Computed values

We ran LAK on r2SCAN geometries on a Zn atom (bonded to 5 O; 2.56 Å from the defect) at interstitial H (charge -1; as a hydroxyl; nearest metals Ga at 2.5 Å, Zn at 2.5 Å, Zn at 2.6 Å, Ga at 2.7 Å and In at 2.9 Å) in amorphous 1:3:2 indium-gallium-zinc oxide (remark: such values missed their lab check; a learned potential made the glass; metals trap two of the electrons, and in HSE06 such forms are almost never as stable as charge +1; includes a lasting rearrangement of the glass) and found that its quadrupole coupling C_Q of ⁶⁷Zn is -16.6 MHz.
We ran r²SCAN on a Zn atom (neighbours O at 1.90, 1.94 and 2.09 Å; H at 1.68 Å; nearest metal Zn at 3.04 Å; 1.68 Å from the defect) at an O vacancy holding one H (charge +1; as H on metal; the missing O was bonded to 1 Ga and 3 Zn; nearest metals Zn at 1.7 Å, Zn at 2.3 Å, Zn at 2.5 Å, Zn at 2.6 Å and Ga at 3.3 Å) in a-GaZnO (Ga:Zn = 1:2) (remark: such values missed their lab check; a learned potential made the glass; includes a lasting rearrangement of the glass; the sign means little, as η is near 1) and found that its quadrupole coupling C_Q of ⁶⁷Zn is -19.8 MHz and its field-gradient asymmetry η is 0.94.
We ran HSE06 on r2SCAN geometries on a Zn atom (bonded to 4 O at 1.94 to 2.02 Å) (the lower in coupling of 2 such) in amorphous 1:1:4 indium-gallium-zinc oxide (defect-free, quenched sample 6) (remark: such values missed their lab check; a learned potential made the glass; the sign means little, as η is near 1) and found that its quadrupole coupling C_Q of ⁶⁷Zn is -12.3 MHz.
We ran r²SCAN on a Zn atom (bonded to 4 O; 3.33 Å from the defect) at interstitial H (charge +1; as a hydroxyl; nearest metals Zn at 2.5 Å, Ga at 2.7 Å, In at 2.8 Å, Zn at 3.0 Å and Zn at 3.1 Å) in amorphous 1:3:6 indium-gallium-zinc oxide (remark: such values missed their lab check; a learned potential made the glass) and found that its quadrupole coupling C_Q of ⁶⁷Zn is 25.9 MHz and its field-gradient asymmetry η is 0.30.
We ran r²SCAN on a Zn atom (bonded to 5 O; 3.71 Å from the defect) at an O vacancy (charge +2; the missing O was bonded to 2 In, 1 Ga and 1 Zn; nearest metals Zn at 2.3 Å, Ga at 2.3 Å, In at 2.4 Å, In at 2.4 Å and Zn at 3.7 Å) in a-InGaZnO4 obtained at a quenching rate of 3 K ps⁻¹ (remark: such values missed their lab check; a learned potential made the glass) and found that its quadrupole coupling C_Q of ⁶⁷Zn is -14.6 MHz and its field-gradient asymmetry η is 0.54.
We ran HSE06 on r2SCAN geometries on a Zn atom (bonded to 4 O at 1.92 to 2.03 Å) in amorphous 5:1:6 indium-gallium-zinc oxide (defect-free, quenched sample 5) (remark: such values missed their lab check; a learned potential made the glass) and found that its quadrupole coupling C_Q of ⁶⁷Zn is 18.5 MHz.
We ran HSE06 on r2SCAN geometries on a Zn atom (bonded to 4 O; 3.65 Å from the defect) at an O vacancy (charge 0; the missing O was bonded to 2 In, 1 Ga and 1 Zn; nearest metals Ga at 2.2 Å, Zn at 2.2 Å, In at 2.3 Å, In at 2.6 Å and In at 3.0 Å) in amorphous 2:1:1 indium-gallium-zinc oxide (remark: such values missed their lab check; a learned potential made the glass; includes a lasting rearrangement of the glass) and found that its quadrupole coupling C_Q of ⁶⁷Zn is 26.3 MHz.
We ran LAK on r2SCAN geometries on a Zn atom (bonded to 4 O; 3.79 Å from the defect) at interstitial H (charge +1; as a hydroxyl; nearest metals In at 2.4 Å, Zn at 2.4 Å, In at 2.7 Å, Zn at 2.7 Å and In at 2.7 Å) in a-InZnO (In:Zn = 1:1) (remark: such values missed their lab check; a learned potential made the glass) and found that its quadrupole coupling C_Q of ⁶⁷Zn is 23.8 MHz.